According to RPBE//rev-vdW-DF2, an adlayer of Cp on Al-terminated Ni2Al3(10-11) (A = 1.21 nm²) (remark: not checked against measurements; a forced packing, past saturation) has a mean formation energy per adsorbate (5.8 per nm², against CH4(g) and H2(g)) of 7.74 eV.